The Al-Ta pair (Al_Hf–Ta_Hf) in m-HfO2 (charge -1, spin 1/2, about C1 symmetry, nucleus: Hf with 7 O at 2.03 to 2.25 Å, 3.38 Å from the atom with the most spin) was studied in HSE06 (remark: hardly checked against measurements for such a metal; the isotropic part lacks core polarization), where its principal ¹⁷⁷Hf hyperfine value (smallest in size) equals 22.7 MHz, its principal ¹⁷⁷Hf hyperfine value (middle in size) equals 23.8 MHz and its principal ¹⁷⁷Hf hyperfine value (largest in size) equals 24.5 MHz.